{"compound": "the reaction HF* → F* + H* on Si-terminated tetragonal MoSi2(112)", "method": "rev-vdW-DF2", "remark": "the surface itself rearranges", "F-H separation at the saddle point for the dissociating bond [Å]": 1.13, "ν‡ (magnitude of the imaginary frequency, fixed slab) [cm^-1]": 609, "Q_ads^TS (Bader, net) [e]": -0.36, "ZPE correction to the forward barrier [eV]": -0.12}
{"compound": "dissociation of adsorbed HF into adsorbed F and H on the Ru/Si-terminated (110) surface of CsCl-type RuSi", "method": "rev-vdW-DF2", "F-H separation at the saddle point for the dissociating bond [Å]": 1.19, "ν‡ (magnitude of the imaginary frequency, fixed slab) [cm^-1]": 1017, "Q_ads^TS (Bader, net) [e]": -0.39, "ZPE correction to the forward barrier [eV]": -0.12}